formula & space group & case & functional & remark & result \\
\hline
V$_4$ZnC$_2$S(11$\bar{2}$0) & P$\bar{6}$m2 & thickness t = 4.5 Å & HSE06 & - & density of states within about 0.2 eV of the Fermi level 0.370 states/eV per atom \\
ZrHf$_2$Se$_5$S & Cm & - & r²SCAN+D3(BJ) & doubtful & mean electron mass 0.53 electron masses \\
bismuth indium oxide BiInO$_3$ & Pnma & (001) surface, thickness t = 5.6 Å & r²SCAN+rVV10 & - & surface energy 0.76 J/m² \\
Ba4AgZn3 & Pmm2 & neutral Ag vacancy, 32-atom cell, from the pure elements & WC & doubtful: it includes the strain energy of another functional's geometry & defect formation energy 1.52 eV \\
Hf$_6$ZrC$_3$N$_4$ & C2/m & neutral C interstitial, simulation box of 42 atoms & r2SCAN & - & density of states within about 0.4 eV of the Fermi level 0.237 states/eV per atom \\
cubic RbK2P & No. 225 & - & r²SCAN+SOC & doubtful & hole mass (harmonic mean over directions) 1.201 m_e \\
ordered Hf$_{0.6}$Zr$_{0.4}$S$_{1.2}$Te$_{0.8}$ & P1 & neutral missing S atom (site 4 of 6), 30-atom simulation cell, with respect to the elemental phases & PET-OMat-S (machine-learned potential) & doubtful: it includes the strain energy of another functional's geometry & defect formation energy 3.03 eV \\
D019 Mg$_3$Y & - & Al-for-Mg substitution, substituted fraction x = 1/18 & PBEsol & - & substitution energy -0.49 eV \\
Pt8Ni & I4/mmm & (100) surface, 12.3 Å film & r2SCAN & doubtful & work function 5.26 eV \\
Ni4CuSe8 & F-43m & - & PBEsol+DMFT & - & largest lasting moment of a d shell in the paramagnet 0.114 μB; largest instantaneous moment of a d shell 1.101 μB; mass enhancement of the quasiparticles 1.152 \\
niobium tungsten aluminum carbide NbWAlC & P$\bar{3}$m1 & neutral missing C atom (next to 6 W), 32-atom simulation cell, with respect to the elemental phases & PBEsol & - & defect formation energy -0.24 eV \\
Li$_2$TeCl$_6$ & P$\bar{3}$1m & - & HISS+SOC & - & mean electron mass 1.18 electron masses \\
K$_2$HfH$_4$F$_2$ & Amm2 & - & TASK & - & hole mass (harmonic mean over directions) 1.762 m_e \\
ScAl2Si2 & P-3m1 & (0001) surface, 12.3 Å film & HSE12 & doubtful: it includes the strain energy of another functional's geometry & surface energy 1.02 J/m² \\
Sc2IrCo3 & R-3m & - & r2SCAN & - & density of states within about 0.4 eV of the Fermi level 1.196 states/eV per atom \\
chromium nitride CrN$_2$ & P6$_3$/mmc & - & HISS & - & calculated widest gap near the Fermi level 0.259 eV; calculated gap between filled and empty levels 0.259 eV \\